* HfTiRh2 in P4/mmm: r²SCAN density 11.30 g/cm³, energy above competing phases 61 meV/atom, cohesive energy 6.31 eV/atom, states at Fermi level 0.89 per eV per atom
* Ca2MoO5 in #5: r²SCAN density 3.54 g/cm³, energy above competing phases 71 meV/atom, cohesive energy 5.79 eV/atom
* PaSbO5 in #15, hydrogen interstitial (H_i): r2SCAN, against HSE06's band edges defect's donor level, below the conduction-band bottom 0.85 eV, defect's deepest level, from the nearer band edge 0.85 eV, formation energy of interstitial H⁺ at the valence-band top -2.07 eV
* Eu3Ag2 in P4/mbm: r²SCAN largest atomic moment 7.05 μB, magnetisation 1.70 T, size of the spin polarisation at Fermi level 43 %, lead of parallel spins over the best other order 19 meV per magnetic atom
* ZrCuSn in Pnma: r2SCAN+rVV10 shear modulus 60 GPa, Young's modulus 154 GPa
* Sn2GeO6 in P42/mnm: HSE calculated least direct gap 3.02 eV, calculated band gap with spin-orbit coupling 3.02 eV
* ZnSnAsP in #24: r2SCAN+rVV10 shear modulus 39 GPa, Young's modulus 99 GPa
* InBi (indium bismuthide) in #129, (001) face: r2SCAN+rVV10 work function 4.46 eV
* Nb2S in #12: r2SCAN+rVV10 bulk modulus 144 GPa
* B82-Zr2Al, (10-10) face: r2SCAN+rVV10 surface energy 2.15 J/m2
* Li2O in Fm-3m, no spin: r²SCAN energy of formation -1.98 eV/atom; vs observed: Li2O (Fm-3m): formation enthalpy -596 kJ/mol (298 K)
* Sm2RuGa3 in #194, neutral gallium-site vacancy (V_Ga): r²SCAN (remark: 4f moments left out) change of the net moment by a vacancy 0.00 μB
* Zr3WN6 in #146: r²SCAN volume 12.6 Å³/atom
* MgZn3S4 in #31: r²SCAN energy of formation -1.14 eV/atom
* CaPd4Si2 in P42/mnm, (111) surface: r²SCAN work function 3.84 eV
* ScZrSn in #129: r²SCAN density 6.13 g/cm³, energy above competing phases 72 meV/atom, cohesive energy 4.88 eV/atom, states at Fermi level 0.54 per eV per atom
* NpSe3 in #11: r2SCAN+rVV10 exfoliation energy 18.6 meV/Å²
* SrBrCl in #216: r²SCAN shear modulus 11 GPa, Young's modulus 29 GPa
* NbO in Pm-3m, no spin: r²SCAN energy of formation -2.22 eV/atom; vs observed: NbO (Pm-3m): formation enthalpy -405.8 kJ/mol, or -2.103 eV/atom (298 K)
* Ca2GaSbO6 in #148, (10-14) face: r²SCAN surface energy 1.44 J/m2
* Ba2InBi3 in #62: r²SCAN energy of formation -0.79 eV/atom
* Mo2MnB2 in P4/mbm: r²SCAN bulk modulus 276 GPa
* Nb2OsB2 in #128, (101) face: r²SCAN surface energy 2.72 J/m2
* Hf5TaGe4 in #83: r²SCAN density 12.38 g/cm³, energy above competing phases 4 meV/atom, cohesive energy 6.25 eV/atom, states at Fermi level 0.50 per eV per atom